Simulation summary

According to GW (G0W0@r²SCAN), Mg2ZnO3 (Cmmm) has a calculated max. energy gap near E_F of 4.657 eV and a calculated energy of the lowest unoccupied state relative to the highest occupied state of 4.657 eV.
At the TPSSh level, S_Mg in tetragonal MgC2 (P4_2/mnm) (substitution level 1/16) shows a calculated max. energy gap near E_F of 2.571 eV and a calculated energy of the lowest unoccupied state relative to the highest occupied state of 2.571 eV.
According to r²SCAN+D3(BJ)-ATM, V_La (q = 0) in a sheet of LaTlI (supercell of 24 atoms) has a calculated max. energy gap near E_F of 0.463 eV and a calculated energy of the lowest unoccupied state relative to the highest occupied state of 0.000 eV.
At the DD-RSH-CAM level, As_N (site 1 of 4) in orthorhombic Ga2Al5N7 (Imm2) (x_As = 7.14%) shows a calculated max. energy gap near E_F of 3.130 eV and a calculated energy of the lowest unoccupied state relative to the highest occupied state of 3.130 eV.
According to DD-r²SCANH, rhombohedral CdS (R3m) has a calculated max. energy gap near E_F of 2.705 eV and a calculated energy of the lowest unoccupied state relative to the highest occupied state of 2.705 eV. In experiments on CdS (wurtzite, P63mc), the band gap is 2.41 eV (300 K).
At the HSE06 level, V_S (q = 0) in trigonal Cd2OS (P3m1) (supercell of 36 atoms) shows a calculated max. energy gap near E_F of 1.137 eV and a calculated energy of the lowest unoccupied state relative to the highest occupied state of 1.137 eV.
At the ωB97X level, V_Ti (q = 0) in orthorhombic BaPbTi2O6 (Amm2) (supercell of 30 atoms) (remark: doubtful) shows a calculated max. energy gap near E_F of 5.798 eV.
According to BEEF-vdW, monoclinic BaTiO3 (P2_1/m) has a calculated max. energy gap near E_F of 3.733 eV and a calculated energy of the lowest unoccupied state relative to the highest occupied state of 3.733 eV. Measurements on BaTiO3 (tetragonal perovskite) find a band gap of 3.2 eV (approximate value).
At the DD-r²SCANH level, K substituting for Cs (10-fold site) in CsPH (P1) (1 in 12) shows a calculated max. energy gap near E_F of 3.853 eV and a calculated energy of the lowest unoccupied state relative to the highest occupied state of 3.853 eV.
According to MS-B86bl, V_Te (q = 0) (site 2 of 3) in monoclinic Zn8S5Te3 (Cm) (supercell of 32 atoms) has a calculated max. energy gap near E_F of 1.190 eV and a calculated energy of the lowest unoccupied state relative to the highest occupied state of 1.190 eV.
At the HSE06 level, V_Ti (q = 0) in rhombohedral TiRuO3 (R-3) (supercell of 40 atoms) shows a calculated max. energy gap near E_F of 0.476 eV, a calculated energy of the lowest unoccupied state relative to the highest occupied state of 0.476 eV, a total spin moment per cell of 4 μB and a largest single-site spin moment (m_max) of 0.792 μB.
According to HSE06, Li_i (q = 0) in monoclinic ZnAl2SnN4 (Pm) (supercell of 32 atoms) has a calculated max. energy gap near E_F of 1.959 eV and a calculated energy of the lowest unoccupied state relative to the highest occupied state of 0.000 eV.